We ran DFT-PBEsol on Cl6IrNaRb2 in I4/m, no. 87 (remark: without LO-TO splitting) and found that its highest Γ-point phonon frequency is 339 cm⁻¹.
We ran DFT-PBEsol on N3Nb4Ti2 in Cm, no. 8 and found that its softest optical mode frequency at q = 0 (negative if unstable) is 158.1 cm⁻¹, its electron-phonon coupling parameter is 0.286 and its mean free path l_e of conduction electrons at room temperature is 6.832 nm.
When Nb3VW2 in P3m1, no. 156 is calculated with PET-MAD-S 1.6 (machine-learned potential), the ΔH_f is 0.0 eV/atom.
When CaHgI2 in R-3m, no. 166 (+3% (11-20) biaxial strain) is calculated with PET-OMat-S (machine-learned potential), the strain energy is 2.743 meV/atom and the mean in-plane stress (negative in compression) is 0.288 GPa.
We ran MACE-MPA-0 (machine-learned potential) on Mo8Ta in I4/mmm, no. 139 (shear strain of +0.75% between the [001] and [100] directions) and found that its strain energy is 0.234 meV/atom and its shear stress is 0.628 GPa.
When BiSbO4 in I41/a is calculated with N12 (remark: doubtful: it includes the strain energy of another functional's geometry), the ΔH_f is -1.4 eV/atom.
We ran DFT-PBEsol on Sc3In3Al2N8 in P2/m (-2% uniaxial strain along [010]) (remark: without LO-TO splitting) and found that its highest Γ-point phonon frequency is 666 cm⁻¹.
We ran DFT-r2SCAN on Ag2AuF6Na3 in C2/m, no. 12 (+0.8% (001) biaxial strain) and found that its static dielectric constant ε_0 is 5.
We ran HSE03 on TaNbSiGe in Pmm2 and found that its speed of sound (shear waves, polycrystal) is 2.623 km/s and its θ_D^el is 345.6 K.
When Mo2GaC MAX phase in P63/mmc is calculated with HSE03 (remark: doubtful: it includes the strain energy of another functional's geometry), the relative energy vs. the R3m polymorph is -0.24 meV/atom.
When Al2In2NP2As in Pm is calculated with SOGGA11, the cell volume per atom is 21 Å3/atom.
We ran BLYP on AlCuNiTi in F-43m, no. 216 and found that its electronic DOS in a window of about ±0.2 eV centered on the Fermi energy is 0.548 states/eV per atom and its avg. Fermi velocity v_F is 3.095 10⁵ m/s.
We ran DFT-PBEsol on AgBaBiS3 in P21/m, no. 11 and found that its cell volume per atom is 25 Å3/atom.
We ran PBEsol+D3 on BaSr4N2S2 in C2/m and found that its ΔH_f is -1.5 eV/atom.
When As2BiCd2SbSn2 in C2, no. 5 (2 GPa) is calculated with HISS, the calculated band gap is 0.4 eV.
When Ga3O6Y in R3, no. 146 is calculated with DFT-r2SCAN, the incompressibility is 191 GPa.
When Ag2SnSTe2 in P3m1 is calculated with DFT-PBEsol, the softest optical mode frequency at q = 0 (negative if unstable) is 32.43 cm⁻¹.
We ran LAK on Au2Cu2Mo in P-3m1, no. 164 (constrained to the MoPd2Au2 lattice) and found that its electronic DOS in a window of about ±0.2 eV centered on the Fermi energy is 0.501 states/eV per atom.
When NaO6RbTa2 in Fm-3m, no. 225 is calculated with DFT-PBEsol (remark: without LO-TO splitting), the highest Γ-point phonon frequency is 919 cm⁻¹.
We ran DFT-HSE06 on CdP2Sb2Si2Zn in C2, no. 5 and found that its average bond length from P to its 4 closest atoms is 2.420 Å and its average bond length from Sb to its 4 closest atoms is 2.614 Å.
We ran DFT-PBEsol on Cd2CsP2Rb in P4mm, no. 99 ((001) biaxial strain, ε_∥ = +1.6%, ε_⊥ = 0) and found that its strain energy is 3.255 meV/atom and its mean in-plane stress (negative in compression) is 1.131 GPa.
We ran TASK on BeS4Zn3 in P-4m2, no. 115 and found that its conduction-band effective mass is 0.38 m_e.
We ran r²SCAN+D3(BJ) on HfS3Se5Sn3 in P3m1, no. 156 and found that its hole effective mass m_h* harmonically averaged over directions is 0.583 m_e.
When SrCdBiF in P4/nmm is calculated with DFT-PBEsol, the softest optical mode frequency at q = 0 (negative if unstable) is 38.06 cm⁻¹.